DFT results

crystal  symmetry  case  theory  remark  result
ScPb2NbO6  Pmm2  [010] axis strained uniaxially by -0.8%  LDA  -  hole conductivity effective mass (directional harmonic mean) 0.494 mₑ; total energy per atom referenced to zero strain 0.576 meV/atom; longitudinal stress in uniaxial tension (+) or compression (−) -1.768 GPa
KCaCO3F  P-6m2  -1.2% biaxial strain in the (0001) plane  HSE06@PBE  -  theoretical minimum direct band gap 6.256 eV
PdAl2Sn2  P-3m1  -  GGA-PBE  -  electronic density of states near the Fermi level (within about 0.2 eV) 0.412 states/eV per atom
FePtPd2Ni4  Pmm2  (010)-plane biaxial strain: -0.5%  GGA-PBEsol  -  lattice parameter a 3.675 angstrom; lattice parameter b 3.733 angstrom; c-axis lattice parameter 7.124 angstrom; mass per unit volume 11.87 g/cc; mean NN distance 2.490 angstrom; shortest Pt nearest-neighbour distance 2.597 angstrom
cubic Cs3AlF6  Fm-3m  -  GGA-PBEsol  without LO-TO splitting  ω_max(Γ) 548 cm-1
GaVSn2  R3m  keeping the GaVGe2 lattice  LDA  -  theoretical band gap E_g 0.0 eV
NbMoCo6  P-6m2  -  r²SCAN  doubtful  magnetization M 0.4 μ_B/atom
Sn3Ge  P3m1  -  TPSS  doubtful  average volume per atom 33 Å^3/atom